Computed values

| crystal | system | method | remark | result |
|---|---|---|---|---|
| MgO(111) after surface hydroxylation, with 13.1 OH/nm² in bridging positions | Cl atom (in Cl3Ti; bonded to Ti; accepting an H bond from O; Cl-Ti 2.46 Å) of the adsorbed product of the step O-H* + TiCl4 → O-TiCl3* + HCl, coverage 1.09 per nm² | r2SCAN on r2SCAN+rVV10 geometries | the product may have lower forms | Bader charge of Cl (ground state) -0.70 e; Bader charge of Cl (with the core hole, counting its charge) 0.03 e; adsorbate's gain of Bader electrons with the core hole (which overstates the charge transfer) 0.23 |
| hydroxylated w-ZnO(0001) with a bridging OH coverage of 5.6 nm⁻² | Cl atom (bonded to Al, and to Zn of the surface; Cl-Al 2.46 Å, Cl-surface Zn 2.63 Å) of intact adsorbed AlCl3, coverage 0.92 per nm² | r2SCAN on r2SCAN+rVV10 geometries | the slab has an unscreened polarization field; partly dissociated, with a bond stretched by over 18%; at best metastable, as a reacted form is lower; a bond of the surface opens | Bader charge of Cl (ground state) -0.79 e; Bader charge of Cl (with the core hole, counting its charge) -0.03 e; adsorbate's gain of Bader electrons with the core hole (which overstates the charge transfer) 0.20 |
| amorphous HfO2 with 6.7 F per nm² | Cl atom (bonded to H, and to Hf of the surface; donating an H bond to F) of intact adsorbed HCl, coverage 0.84 per nm² | r2SCAN on r2SCAN+rVV10 geometries | one small patch, and a learned potential made the glass; the surface is metastable, as it has a lower form; at best metastable, as a reacted form is lower | Bader charge of Cl (ground state) -0.38 e; Bader charge of Cl (with the core hole, counting its charge) 0.22 e; adsorbate's gain of Bader electrons with the core hole (which overstates the charge transfer) 0.15 |
| monoclinic ZrO2(-111) hydroxylated to 4.5 bridged OH groups/nm² | Cl atom (in Cl4Ta; bonded to Ta) of the adsorbed product of the step O-H* + TaCl5 → O-TaCl4* + HCl, coverage 0.75 per nm² | r2SCAN on r2SCAN+rVV10 geometries | the product may have lower forms | Bader charge of Cl (ground state) -0.57 e; Bader charge of Cl (with the core hole, counting its charge) 0.10 e; adsorbate's gain of Bader electrons with the core hole (which overstates the charge transfer) 0.29 |
| adsorbate-free hexagonal La2O3(0001) | Cl atom (bonded to 2 La of the surface) of reacted SiHCl3 (split into Cl2HSi (on La and O) and Cl (on La)), coverage 0.83 per nm² | r2SCAN on r2SCAN+rVV10 geometries | other products may be lower; a little less sure, as it converged slowly | Bader charge of Cl (with the core hole, counting its charge) 0.00 e; adsorbate's gain of Bader electrons with the core hole (which overstates the charge transfer) 0.18 |
| Ir(111)-(2×2) with 0.25 ML of O in fcc sites | Cl atom (bonded to Si; one of 2 alike) of intact adsorbed SiMeCl3, coverage 0.98 per nm² | r2SCAN on r2SCAN+rVV10 geometries | at best metastable, as a reacted form is lower | Bader charge of Cl (ground state) -0.74 e |
| bare NiSi(010), in the setting Pnma, whose b is the shortest axis | Cl atom (bonded to P, and to Ni of the surface; one of 2 alike) of intact adsorbed PCl3, coverage 0.89 per nm² | r2SCAN on r2SCAN+rVV10 geometries | the thin slab distorts; the surface is metastable, as it has a lower form; at best metastable, as a reacted form is lower | Bader charge of Cl (ground state) -0.49 e; Bader charge of Cl (with the core hole, counting its charge) 0.00 e; adsorbate's gain of Bader electrons with the core hole (which overstates the charge transfer) 0.59 |